Simulation summary

Compound & Symmetry & Theory & Remark & Orientationally averaged effective hole mass (harmonic average) [m_0] \\
\hline
RbTlIn$_2$I$_4$ & P2/m & mBEEF & doubtful & 0.454 \\